Calculated properties

| Crystal | Space group | Functional | Remark | Result |
|---|---|---|---|---|
| Ca3Mn2Ir2O12 | P1 | r²SCAN | - | largest atomic moment 2.59 μB; magnetisation 0.11 T; size of the spin polarisation at Fermi level 100 %; lead of parallel spins over the best other order -34 meV per magnetic atom |
| As1 Bi1 Ga2(116) | I-42d | r2SCAN+rVV10 | - | surface energy 0.74 J/m2 |
| As8 Ca3 Mn1 O32 Zr4 | I-42m | B3LYP | the magnetic order is undecided | net magnetic moment 0.10 μB/atom |
| Ag1 Co1 Hf4 | F-43m | GGA-PBEsol | - | net magnetic moment 0.00 μB/atom |
| Au1 In1 Zr1 | F-43m | r²SCAN | - | volume 23.0 Å³/atom |
| Cd15 Hg8 Pt1 S8 Se16 | P1 | r2SCAN+rVV10 | - | density 6.38 g/cm³; energy above competing phases 76 meV/atom; cohesive energy 2.58 eV/atom; states at Fermi level 0.00 per eV per atom |
| N1 Sc3 Si1(111) | P4/mbm | r²SCAN | - | surface energy 1.55 J/m2 |
| Ni1 Pr3 Sn2 | Pnma | r²SCAN | - | volume 28.6 Å³/atom |